First-principles data

Compound & Case & Theory & Remark & Electronic energy of the transition state relative to the separated reactants (Ti-O breaks) [kJ/mol] \\
\hline
NH$_3$-aided aqueous reaction of water with the TiO$_2$ model cluster Ti(OH)$_3$-OTi(OH)$_3$ that breaks the Ti–O bond & 3 more waters included explicitly, 1 mol dm⁻³ etchant, proceeds by hydrolysis & ωB97M-V/SMD//B3LYP-D4 & this method missed its lab check; includes the metal's uptake of water; the metal may hold too few waters; forms with a further bridge, which can be much lower, were left out & -63.9 \\